Calculated properties

monoclinic HfO2, Pb atom occupying a Hf lattice site (PbHf), charge +1, spin 1/2, about C1 symmetry, nucleus: O with 2 Hf at 2.05 to 2.16 Å and 1 Pb at 2.10 Å, 2.85 Å from the atom with the most spin
functional: HSE
¹⁷O isotropic hyperfine coupling constant: -3.17 MHz
axial component of the ¹⁷O hyperfine tensor, (A∥ − A_iso)/2: -4.30 MHz
oxygen-17 quadrupole coupling constant (QCC): -4.94 MHz
asymmetry parameter of the electric-field-gradient (EFG) tensor: 0.42
integrated spin magnetization in the atom's Voronoi volume: 0.021 electrons
PAW-sphere s spin population of the atom: 0.001 electrons

monoclinic ZrO2 [P21/c, #14], Cl-C pair (ClO–CO), charge -2, spin 1/2, on the O site with 4 Zr at a mean 2.21 Å and the O site with 3 Zr at a mean 2.09 Å, about C1 symmetry, nucleus: O with 4 Zr at 2.15 to 2.28 Å, 3.75 Å from the atom with the most spin
functional: r2SCAN on HSE06 geometries
remark: in a test radical the isotropic part was over 25% off the all-electron value
¹⁷O isotropic hyperfine coupling constant: -2.58 MHz
axial component of the ¹⁷O hyperfine tensor, (A∥ − A_iso)/2: -2.50 MHz

alpha-Al2O3, Y-La pair (YAl–LaAl), charge +2, spin 1, about C1 symmetry, nucleus: O with 3 Al at 1.88 to 1.97 Å, 1 O at 2.14 Å and 1 Y at 2.52 Å, 7.27 Å from the atom with the most spin
functional: DD-PBE0 on HSE06 geometries
¹⁷O isotropic hyperfine coupling constant: -34.0 MHz
axial component of the ¹⁷O hyperfine tensor, (A∥ − A_iso)/2: -43.4 MHz
oxygen-17 quadrupole coupling constant (QCC): -8.58 MHz
integrated spin magnetization in the atom's Voronoi volume: 0.531 electrons